amorphous SiC:H with a hydrogen content of 42 at.% (simulation cell Si40C44H60), reaction Si-C + HBr → Si-Br + H-C of one molecule with one Si-C bond, at one 1.9 Å bond chosen for a low-lying TS, where the attacked Si has 4 C neighbors and the leaving C has 4 Si, at 84°, 104° and 136° to the bond by PBE0-D3(BJ) on r2SCAN+rVV10 geometries (remark: the glass is a bond-switching model; the highest of 2 saddles) -> calculated gap of the cell at Γ (at the transition state) 3.68 eV
an N vacancy with added H near the interface of pseudomorphic Al0.25Ga0.75N on GaN(0001), 1.6 Å into the Al0.25Ga0.75N from interface 2, the N face, (000-1), of GaN against Al0.25Ga0.75N by DFT-HSE06 (remark: one site in one model; this method missed its lab check) -> isotropic Ga-69 hyperfine coupling of the atom with the most spin (charge state +1) 803.1 MHz
substitutional Si on the C site near the interface of SiO2 on the polar faces of 4H-SiC, model 3, 3.0 Å into 4H-SiC from interface 2 (C face, (000-1), 4H-SiC/SiO2), site bonded to 4 Si by DFT-HSE06 (remark: one site in one model; shallow levels aren't counted) -> stable charge with the Fermi level at the VBM of 4H-SiC 1 e, stable charge with the Fermi level at the CBM of 4H-SiC 0.00 e
amorphous phase of In-Ga-Zn-O with 1:3:6 cation stoichiometry, O atom (bonded to 1 Ga and 2 Zn; to 1 In, 1 Ga and 1 Zn without the defect; 1.70 Å from the defect) at an O vacancy (charge +2; the missing O was bonded to 1 Ga and 3 Zn; nearest metals Zn at 2.0 Å, Zn at 2.1 Å, Zn at 2.1 Å, Ga at 2.5 Å and Zn at 3.2 Å) by LAK on r2SCAN geometries (remark: such values missed their lab check; a learned potential made the glass) -> quadrupole coupling C_Q of ¹⁷O -5.06 MHz
dissociation of adsorbed BH2OC(CH3)(CHC(CH3)(O)) into adsorbed BHOC(CH3)(CHC(CH3)(O)) and an adsorbed H atom on the (100) surface of Ir by harmonic transition-state theory on RPBE//rev-vdW-DF2 (remark: no saddle was found on the path) -> log10 of the backward rate constant in s⁻¹ (300 °C, per site at unit coverages) 8.4, log10 of the reaction probability per collision from the gas (300 °C) -2.5
extra Sb atom in methyl-doped organosilicate glass (SiCOH) at one CH3 to three Si, q = 0, cell-to-cell mean by DD-PBE0 on r2SCAN geometries (remark: not checked against measurements; the glass is a bond-switching model) -> barrier to migrate 10 Å from its lowest site 2.30 eV
amorphous indium-zinc oxide (5:1 In:Zn), O atom (bonded to 2 In and 1 Zn; 3.00 Å from the defect) at interstitial H (charge -1; as H on metal; nearest metals In at 1.8 Å, In at 1.9 Å, Zn at 2.2 Å, Zn at 3.5 Å and In at 3.5 Å) by LAK on r2SCAN geometries (remark: such values missed their lab check; a learned potential made the glass; usually not the lowest form at this charge) -> quadrupole coupling C_Q of ¹⁷O 3.68 MHz
gaseous SF2, name: sulfur difluoride by binary-encounter-Bethe (BEB) theory on G0W0 levels//ωB97X-D3(BJ) (remark: this method missed its lab check) -> peak total electron-impact ionization cross section 5.46 Å²
In2O3 in the amorphous state, In atom (neighbours O at 2.01, 2.10, 2.12 and 2.65 Å; nearest metal In at 3.09 Å; 2.46 Å from the defect) with the most spin in its sphere at an O vacancy holding one H (charge 0; as H on metal; the missing O was bonded to 4 In; nearest metals In at 2.4 Å, In at 2.5 Å, In at 2.5 Å, In at 2.5 Å and In at 2.6 Å) by HSE06 on r2SCAN geometries (remark: a learned potential made the glass; it may ionize in a larger cell; this form is never the stable one in HSE06) -> net s spin on the atom (in its PAW sphere) 0.123 electrons, net p spin on the atom (in its PAW sphere) 0.076 electrons, net d spin on the atom (in its PAW sphere) 0.006 electrons
beta-Si3N4 (space group P63/m), interstitial Ta, net spin 2 μB at charge +1 and 1 μB at charge 0 by DFT-r2SCAN (remark: from an extrapolated curve; such barriers missed their lab check, and real ones can be far lower) -> classical capture barrier from the configuration-coordinate curves (hole capture at charge 0) 2.04 eV
Si (space group Fd-3m), Bi substituting for Si at the 90° Shockley partial, Burgers vector 1/6⟨112⟩, line along ⟨110⟩, glide plane (111), core structure: glide set, with the single-period reconstruction, one defect per 15.4 Å of line by dielectric-dependent r2SCAN hybrid on r2SCAN geometries (remark: the same calculation in r2SCAN missed its lab check) -> binding energy to the dislocation (positive if they attract, charge +1) 0.47 eV
rhombohedral AlF3, K interstitial (K_{i}) by DD-RSH-CAM (remark: a lower state may be missing; this method missed its lab check on levels) -> emission width at 300 K (hole capture at charge 0) 1.19 eV
amorphous-phase Ni36Al54C10, melt-and-quench structure, atoms held fixed by PBEsol + Kubo-Greenwood (remark: the same calculation in r2SCAN missed its lab check on glasses; some light atoms bonded to each other; not fully relaxed; a learned potential made the glass) -> residual resistivity 148 μΩ cm
gas-phase dissociation B(CH2Ph)Cl2 → B(CH2Ph)Cl + Cl by CCSD(T)//ωB97X-D3(BJ) (remark: not checked against measurements) -> bond dissociation energy at 0 K 5.19 eV
clean Si0.5Ge0.5(001)-(2×1) surface, gain peak (mostly the antisymmetric deformation of CH3 bonded to Si) in the infrared difference spectrum (after less before, reacting groups only, field normal to the surface, 20 cm-1 line width) of the step SiH3CH3(g) → SiH2CH3* + H* (at the two atoms of one dimer (bare Si and bare Si)), cell covering 2.5 square nanometres by r2SCAN+rVV10 (remark: not checked against measurements; the product may have lower forms) -> infrared intensity gained (per cell, as that of one line of the same height) 3.2 km/mol
amorphous Ga-Zn oxide (Ga:Zn = 2:1), H atom (neighbours Zn at 1.63 Å (which has 3 O), Ga at 1.79 Å (4 O); nearest O at 2.42 and 2.50 Å) at interstitial H (charge -1; as H on metal; nearest metals Zn at 1.6 Å, Ga at 1.8 Å, Ga at 2.9 Å, Zn at 3.1 Å and Zn at 3.2 Å) by DFT-r2SCAN (remark: such values missed their lab check, which had only other elements; a learned potential made the glass; usually not the lowest form at this charge) -> quadrupole coupling C_Q of ²H 0.051 MHz, field-gradient asymmetry η 0.64
amorphous phase of In-Ga-Zn-O with 1:1:2 cation stoichiometry, O atom (bonded to 3 Zn; to 1 In and 3 Zn without the defect; 2.92 Å from the defect) at interstitial H (charge -1; as H on metal; nearest metals Zn at 1.6 Å, In at 1.9 Å, Ga at 2.5 Å, Ga at 3.0 Å and Ga at 3.4 Å) by DFT-r2SCAN (remark: not checked against measurements; a learned potential made the glass; usually not the lowest form at this charge; includes a lasting rearrangement of the glass; without the cell's charged background, about 0.2 eV higher per unit of positive charge; with the core hole its sign may differ) -> initial-state O 1s binding-energy shift (relative to its element's mean in the defect-free film) -0.59 eV, initial-state O 1s binding-energy shift (relative to the same atom without the defect) -0.31 eV
In1 P1, interstitial P (P_{i}), charge -1, C2 symmetry, further mode above the host's phonon bands: the 3rd highest of 3, largest on a P with 4 In as neighbours by DFT-r2SCAN (remark: may depend on the cell's size and k-points) -> harmonic wavenumber 351 cm-1
Cd1 Te1, Cd vacancy (V_{Cd}), lowest-energy configuration for each charge state by DFT-HSE06 (remark: not checked against measurements) -> isotropic principal value of the elastic dipole (positive if it expands the crystal) (charge -2, Fermi level at the valence band top) -7.1 eV
O2 Zr1 (space group P2_1/c), baddeleyite, a < b < c, β = 99°, uniaxial tensile stress along [100] by DFT-r2SCAN -> transverse strain (along [010], at 11.2% tensile strain) -3.0 %, transverse strain (along [010], at 11.9% tensile strain) -3.1 %, transverse strain (along [010], at 12.2% tensile strain) -3.1 %
amorphous phase of In-Ga-Zn-O with 4:1:1 cation stoichiometry, O atom (neighbours In at 2.07 Å (which has 5 O), In at 2.14 Å (4 O), In at 2.20 Å (6 O); 2.36 Å from the defect) at an O vacancy (charge +2; the missing O was bonded to 4 In; nearest metals In at 2.2 Å, In at 2.5 Å, In at 2.5 Å, In at 2.6 Å and In at 3.1 Å) by LAK with a full core hole on r2SCAN geometries (remark: such values missed their lab check; a learned potential made the glass) -> shift of the onset of the O K-edge absorption (relative to the same atom without the defect) -0.21 eV, shift of the centroid of the O K-edge absorption (relative to the same atom without the defect) 0.14 eV
elementary step Si3H8* → SiH3SiHSiH3* + H* on the Co/Si-terminated CoSi(100) surface precovered by 3.2 Me-amd nm⁻², 1.56 nm² cell, Me-amd: N,N'-dimethylacetamidinate by rev-vdW-DF2 (remark: the layer has a lower arrangement that the search missed; the barrier may be far too high, as the path may not begin at the reactant's lowest pose) -> Si-H distance in the transition state (breaking bond) 2.65 Å, magnitude of the transition state's imaginary frequency (rigid slab) 455 cm-1, net Bader charge on the adsorbate in the transition state -0.41 e, zero-point correction to the forward barrier -0.04 eV
heavily rhenium-doped β-Ga2O3 (C2/m) with dopants occupying 4.17% of the gallium sites (1.6×10²¹ atoms/cm³), periodically repeated neutral dopants, site with 6 O neighbors and point symmetry m, r2SCAN lattice constants of the pristine host, no SOC by LAK on r2SCAN geometries (remark: not checked against measurements; dopant states pin the Fermi level, so the carrier count is an estimate) -> band velocity relative to the undoped band's (corrected for the array's band folding, conduction band, at the level that 0.5 electrons per dopant would reach) 0.96, spectral weight kept by the unfolded band (conduction band, at the level that 0.5 electrons per dopant would reach) 95 %, share of the band on Re (conduction band, at the level that 0.5 electrons per dopant would reach) 3.0 %, share of the band on the replaced atom before doping (conduction band, at the level that 0.5 electrons per dopant would reach) 2.2 %
substitutional hydrogen on an oxygen site, H_O, in amorphous indium tin zinc oxide (In:Sn:Zn = 1:1:1), averaged over sites by r2SCAN + transition-state theory (remark: a learned potential made the glass; not checked against measurements; in r2SCAN it would probably ionise first at some sites) -> log10 of the lowest-barrier hop's rate per second (charge +1, H moves among the metals, at 100 °C) -13.6, log10 of the lowest-barrier hop's rate per second (charge +1, H moves among the metals, at 250 °C) -5.8, log10 of the lowest-barrier hop's rate per second (charge +1, H moves among the metals, at 400 °C) -1.5